When TiMnPt (space group Pnma, no. 62) is calculated with r2SCAN meta-GGA, the E_f is -0.7 eV/atom.